a bilayer of SnSSe (Se-Sn-S from the bottom) on ZrS2 midway between AbC AcB and AbC BaC stacking, sites lettered from the bottom, anions in capitals, strained to a common lattice
functional: r2SCAN+rVV10
remark: not checked against measurements
E − E(AbC AcB): 19.25 meV per unit cell
interlayer distance between facing atomic planes: 3.225 Å
Δφ (electrostatic potential in vacuum, above minus below): -246.5 mV

bilayer with HfSe2 below and HfSSe above, AbC BaC stacking, HfSSe layered Se-Hf-S from the bottom, stacking listed bottom to top, anions in uppercase, layers strained to a common in-plane lattice constant
functional: LDA
remark: not checked against measurements
E − E(AbC AcB): 3.48 meV per unit cell
interlayer distance between facing atomic planes: 2.981 Å
Δφ (electrostatic potential in vacuum, above minus below): -59.5 mV
rigid-layer shear mode frequency: 12.3 cm^-1
interlayer breathing frequency ωLB in the rigid-layer model: 29.7 cm^-1